DFT results

Cs4AuBr3 [Cmmm], neutral Br-site vacancy (V(Br)) (site 2 of 2), periodic cell with 32 atoms by r2SCAN+D3(BJ)-ATM → net spin magnetisation per cell 1 Bohr magnetons, largest local spin magnetic moment μ_spin 0.022 Bohr magnetons
theta-Al2O3, substitutional H on the O site (H(O)) (site 1 of 3), x_H = 4.17% by r2SCAN+D3(BJ) → net spin magnetisation per cell 1 Bohr magnetons, largest local spin magnetic moment μ_spin 0.082 Bohr magnetons
CsK4CuO2Se [P4/mmm], substitutional As on the O site (As(O)), substitution level 1/8 by r2SCAN+D3(BJ) → net spin magnetisation per cell 1 Bohr magnetons, largest local spin magnetic moment μ_spin 0.220 Bohr magnetons
GaAl2BP4 [P3m1], neutral Ga on the P site (Ga(P)) (next to 1 B), periodic cell with 32 atoms by HSE06 (remark: doubtful) → net spin magnetisation per cell 0.500 Bohr magnetons, largest local spin magnetic moment μ_spin 0.103 Bohr magnetons
CsBC4N4 [C2/c], Cd substituting for B, 1 in 4 by r2SCAN+D3(BJ) → net spin magnetisation per cell 1 Bohr magnetons, largest local spin magnetic moment μ_spin 0.112 Bohr magnetons
SiWO5 [C2/c], substitutional B on the Si site (B(Si)), substitution level 1/4 by rev-vdW-DF2+U → net spin magnetisation per cell 0.994 Bohr magnetons, largest local spin magnetic moment μ_spin 0.091 Bohr magnetons
Rb3KNa2Bi2 [P3m1], substitutional Sn on the Bi site (Sn(Bi)) (site 1 of 2), substitution level 1/8 by r2SCAN → net spin magnetisation per cell 1.03 Bohr magnetons, largest local spin magnetic moment μ_spin 0.401 Bohr magnetons
AgBC4N4 [P-43m, #215], Zn incorporated on the B sublattice, 1 of 4 replaced by PBEsol → net spin magnetisation per cell 1 Bohr magnetons, largest local spin magnetic moment μ_spin 0.137 Bohr magnetons
Ga5Al2P4Sb3 [Cm], substitutional Ge on the Sb site (Ge(Sb)) (site 2 of 3), substitution level 1/9 by PBEsol (remark: doubtful) → net spin magnetisation per cell 0.348 Bohr magnetons, largest local spin magnetic moment μ_spin 0.032 Bohr magnetons
PdSnSe4 [C2/m], substitutional N on the Se site (N(Se)) (next to 2 Pd and 1 Sn), substitution level 1/24 by vdW-DF-cx → net spin magnetisation per cell 0.926 Bohr magnetons, largest local spin magnetic moment μ_spin 0.617 Bohr magnetons
NaCaVO4 [Cmcm], substitutional Mo on the vanadium site (Mo(V)), substitution level 1/4 by SCAN+rVV10 → net spin magnetisation per cell 0.999 Bohr magnetons, largest local spin magnetic moment μ_spin 0.744 Bohr magnetons
stannite Cu2HgGeS4, substitutional Si on the Hg site (Si(Hg)), substitution level 1/4 by HSE06 (remark: doubtful) → net spin magnetisation per cell 0.000 Bohr magnetons
MgZn2S2Se [Imm2], substitutional Sb on the Mg site (Sb(Mg)), substitution level 1/9 by PBEsol → net spin magnetisation per cell 1 Bohr magnetons, largest local spin magnetic moment μ_spin 0.249 Bohr magnetons
YI3, substitutional Hf on the Y site (Hf(Y)) in a sheet, substitution level 1/8 by LDA → net spin magnetisation per cell 1 Bohr magnetons, largest local spin magnetic moment μ_spin 0.469 Bohr magnetons
Ni3In [P63/mmc], Cd substituting for In, 1 in 6 by PBEsol (remark: doubtful) → net spin magnetisation per cell 3.75 Bohr magnetons
Sr4TiCoO8 [Cmmm], As substituting for O (next to 1 Co), 1 in 16 by r2SCAN+rVV10 (remark: doubtful: the run may have ended in a false, metastable or unconverged electronic or spin state) → net spin magnetisation per cell 7 Bohr magnetons, largest local spin magnetic moment μ_spin 2.898 Bohr magnetons
Ti2CrMoC4 [P-1], neutral Ti-site vacancy (V(Ti)), periodic cell with 32 atoms by PBEsol → net spin magnetisation per cell 0.000 Bohr magnetons, largest local spin magnetic moment μ_spin 0.000 Bohr magnetons
NaH2S2O4 [C2], substitutional P on the S site (P(S)) (3-fold site), substitution level 1/8 by PBEsol → net spin magnetisation per cell 1 Bohr magnetons, largest local spin magnetic moment μ_spin 0.246 Bohr magnetons
Na3MgHP2O8 [P-1], neutral P-site vacancy (V(P)), periodic cell with 45 atoms by PBEsol → net spin magnetisation per cell 1 Bohr magnetons, largest local spin magnetic moment μ_spin 0.622 Bohr magnetons
rock-salt NiO, substitutional Au on the Ni site (Au(Ni)), x_Au = 12.5% by HSE06 (remark: not the ground state; doubtful) → net spin magnetisation per cell 11 Bohr magnetons, largest local spin magnetic moment μ_spin 1.747 Bohr magnetons
2H ε-GaSe, substitutional Ti on the Ga site (Ti(Ga)) (site 1 of 2), substitution level 1/16 by r2SCAN → net spin magnetisation per cell 1 Bohr magnetons, largest local spin magnetic moment μ_spin 0.788 Bohr magnetons
Sc2CrSbO8 [Cmmm], neutral Sb-on-Sc antisite, 24-atom cell by HLE16 → net spin magnetisation per cell 3.999 Bohr magnetons, largest local spin magnetic moment μ_spin 2.801 Bohr magnetons
scheelite SrWO4 [I41/a], Lu substituting for Sr, 10% Lu by r2SCAN → net spin magnetisation per cell 1 Bohr magnetons
3R-CuInO2, substitutional Ru on the Cu site (Ru(Cu)), substitution level 1/7 by PBEsol+SOC → net spin magnetisation per cell 3.038 Bohr magnetons, largest local spin magnetic moment μ_spin 2.179 Bohr magnetons, magnitude of the largest atomic orbital magnetic moment 0.417 Bohr magnetons